Within r2SCAN, tetragonal BeIn₂S₄ [No. 121] is found to have a calculated least direct gap's slope with the logarithm of the volume of -2.83 eV.